Simulation summary

When As on Ga's site next to Cu on Ga's site in zinc-blende GaAs [F-43m] (charge 0, atom: As with 1 Cu at 2.36 Å and 3 Ga at 2.41 to 2.42 Å, 2.4 Å from the defect) is calculated with PBEsol ΔSCF on r2SCAN geometries (remark: such values missed their lab check; one k-point can split like atoms by about 0.3 eV), the As 3d core-level shift relative to the perfect crystal is -0.43 eV. When the C$_\text{La}$ defect in hexagonal La$_2$O$_3$ (total spin moment of 1 μB in the 0 charge state and 0 μB in the -1 charge state, with a metastable structure in the 0 charge state) is calculated with DD-r2SCAN + one-dimensional multiphonon theory with HSE06 coupling (remark: it has rearranged away from the named sites; one charge is never the lowest (negative U); one vibration describes it poorly; the host also self-traps holes; from an extrapolated curve; other routes probably dominate; such values missed their lab check badly, and real capture can be far faster), the hole-capture cross section of the -1 charge state at 300 K, direct multiphonon process is 2.7e-18 cm². We ran r²SCAN on an O atom (bonded to 2 In and 2 Zn; 2.98 Å from the defect) at interstitial H (charge -1; as H on metal; nearest metals Zn at 1.6 Å, In at 2.3 Å, In at 2.6 Å, Zn at 3.7 Å and Ga at 3.7 Å) in amorphous indium gallium zinc oxide with an atomic ratio of In:Ga:Zn = 3:1:1 (remark: not checked against measurements; a learned potential made the glass; usually not the lowest form at this charge; includes a lasting rearrangement of the glass; without the cell's charged background, about 0.2 eV higher per unit of positive charge; with the core hole its sign may differ) and found that its initial-state contribution to the O 1s binding energy shift from the average over O atoms in the defect-free film is -0.03 eV and its initial-state oxygen 1s core-electron binding energy minus that of the same atom without the defect is 0.05 eV. When the Bi$_\text{Ge}$–B$_\text{Ge}$ pair in Ge (at the measured lattice, charge 0, C3v symmetry, local vibrational mode: the highest of 2, 2-fold degenerate) is calculated with PBEsol, the vibrational wavenumber in the harmonic approximation using a cell with 64 sites and a single k point is 538 1/cm. When an O atom (bonded to 1 Ga and 2 Zn at 1.77 to 1.96 Å) in amorphous Ga-Zn oxide (Ga:Zn = 1:2) (defect-free, quenched sample 5) is calculated with HSE06 on r2SCAN geometries (remark: such values missed their lab check; a learned potential made the glass; the sign means little, as η is near 1), the C_Q(¹⁷O) is -5.03 MHz. When the band of the In-O stretch of OH bonded to Ga and In (mixed with the Ga-O stretch of OH bonded to Ga and In; one mode per cell) at the reacting site before the step O-H* + O-AlMe2* → (O)2AlMe* + CH4 (earlier: AlMe3 monomer binds at O-H and loses Me as CH4) on amorphous InGaZnO$_4$ surface carrying 6.9 × 10¹⁴ OH/cm² (cell area 1.2 nm²) is calculated with r2SCAN+rVV10 (remark: not checked against measurements; one small patch, and a learned potential made the glass; noisy force constants; less sure, as it couples to atoms that were held), the IR intensity per cell with the field normal to the surface is 1.5 km/mol. We ran r2SCAN+rVV10 on the reaction O-Sn(iPr)(NMe2)2* + H2O → O-Sn(iPr)(NMe2)(OH)* + HNMe2 (co-reactant's ligand exchange; following O-H* + Sn(iPr)(NMe2)3 → O-Sn(iPr)(NMe2)2* + HNMe2; the grafted Sn is bonded to one O and one OH of the surface) on hydroxylated wz-ZnO(0001) with 5.6 bridging OH per nm² (1.08 nm² surface cell) (remark: not checked against measurements; the polar slab has an unscreened field) and found that its E$_{ads}$ of the unreacted molecule (negative = bound) is -1.19 eV, its ΔE$_{rxn}$ from the separated reactants to the separated products is -0.04 eV, its energy of reaction from isolated reactants to isolated products, at the best site identified is -0.89 eV, its E(adsorbed products) − E(separated reactants), before desorption is -1.04 eV and its ΔE$_{des}$ of the gaseous product is 1.00 eV. When gaseous InMe(CF3) (name: methyl(trifluoromethyl)indium) is calculated with binary-encounter-Bethe (BEB) theory on G0W0 levels//ωB97X-D3(BJ) (remark: not checked against measurements), the total electron-impact ionization cross section Q$_{ion}$(8 eV) is 0.00123 Å², the total electron-impact ionization cross section Q$_{ion}$(10 eV) is 0.256 Å², the total electron-impact ionization cross section Q$_{ion}$(12 eV) is 0.659 Å², the total electron-impact ionization cross section Q$_{ion}$(15 eV) is 1.41 Å², the total electron-impact ionization cross section Q$_{ion}$(20 eV) is 3.55 Å² and the total electron-impact ionization cross section Q$_{ion}$(30 eV) is 7.26 Å². When an O atom (bonded to 4 In at 2.11 to 2.53 Å) in amorphous indium gallium zinc oxide with an atomic ratio of In:Ga:Zn = 4:1:1 (melt-quench model no. 7, without defects) is calculated with r²SCAN (remark: such values missed their lab check; a learned potential made the glass), the C_Q(¹⁷O) is 2.72 MHz and the quadrupolar asymmetry is 0.29. When the V$_\text{P}$–Si$_\text{In}$ pair in indium phosphide InP (charge +1, spin 1/2, about Cs symmetry, nucleus: P with 4 In at 2.55 to 2.57 Å, 6.27 Å from the atom with the most spin) is calculated with HSE06 (remark: the isotropic part lacks core polarization), the isotropic hfcc a(³¹P) is 29.3 MHz and the b(³¹P) (A∥ = a + 2b) is 6.19 MHz. When a PtSSe (S-Pt-Se from the bottom) on HfS$_2$ bilayer with both layers on AbC sites (stacking order: bottom → top, anions: uppercase, in-plane lattices: strained to match) is calculated with optB86b-vdW (remark: not checked against measurements; sensitive to the choice of valence shells), the vertical separation between the closest atomic planes of neighboring layers is 2.818 Å. When dicobalt hexacarbonyl tert-butylacetylene adsorbed on hydroxylated bixbyite In2O3(111), with 3.4 bridging OH per nm² (adsorbed without dissociation, 0.56/nm²) is calculated with r2SCAN+rVV10 (remark: a bond of the surface opens), the net QTAIM charge of the adsorbate is -0.20 e and the adsorbate-induced shift of the vacuum level is 1.11 eV.